First-principles data

With HSEsol, we obtain for chalcopyrite ZnGeSb2 [I-42d] a formation energy of -0.04 eV per atom. Calculations on molybdenum silicide (MoSi3) [Pmma] with r²SCAN yield a volume of 14.9 Å³ per atom.